Computed values

Calculations on SrHfO3 (Pnma) with r²SCAN yield a formation energy of -3.7 eV/atom. When it is measured, the formation enthalpy is -426.26 kcal/mol, or -3.6969 eV/atom (298 K).
Calculations on HfSiF8 (Cccm, No. 66) with r2SCAN+rVV10 yield a magnetic moment per atom of 0.0 Bohr magnetons per atom.
Calculations on Mo3PN4 (R3m, No. 160) with r2SCAN+rVV10 yield an atomic volume of 10 A^3/atom.
With r2SCAN+rVV10, we obtain for CTeO5 (C2/c, No. 15) an atomic volume of 10 A^3/atom.
Calculations on NiLaSb (P6_3/mmc, No. 194) with r²SCAN yield a bulk modulus B of 88 GPa.
Calculations on VCu3O5 (C2/m, No. 12) with r2SCAN+U yield an atomic volume of 11 A^3/atom.
With r²SCAN, we obtain for antiperovskite rubidium auride oxide a ρ of 4.66 g/cm³ and an energy of cohesion of 2.45 eV/atom.
With G0W0@r2SCAN (with r2SCAN's spin-orbit coupling added), we obtain for BiVO4 (bismuth vanadate) (C2/c, No. 15) a calculated min. direct gap (G0W0, incl. SOC) of 3.21 eV and a smallest vertical gap minus band gap by single-shot GW including spin-orbit effects of 0.00 eV.
Calculations on VCd4Li3S8 (P-4, No. 81) with HSE yield a calculated band gap of 1.6 eV.
Calculations on Sc2BiF3 (P4/nmm, No. 129) with r2SCAN+rVV10 yield an atomic volume of 15 A^3/atom.
Calculations on Sc2FeYO6 (Pna2_1, No. 33) with PET-OMat, harmonic, on a structure that the potential relaxed and DFT didn't yield a minimum optical mode frequency at Γ from a machine-learning force field (MLFF, imaginary modes negative) of 70 cm^-1, an ω_max(Γ) (MLIP, no LO-TO splitting) of 724 cm^-1, a lowest vibrational wavenumber among modes that double the unit cell (machine-learned force field, negative when imaginary) of 47 cm^-1, a frequency of the most unstable phonon mode with a machine-learned interatomic potential (negative, or 0 if all modes are stable) of 0 cm^-1, a maximum phonon frequency (machine-learning potential) of 724 cm^-1 and a mean phonon frequency ⟨ω⟩ (MLIP) of 336 cm^-1.
With r2SCAN+rVV10, we obtain for Ir2SiO7 (P222_1, No. 17) a formation energy of -1.4 eV/atom.